- Cu2HgPbSe4 (Amm2): v2-sregTM density of states N(E) averaged over approximately EF ± 0.4 eV 0.504 states/eV per atom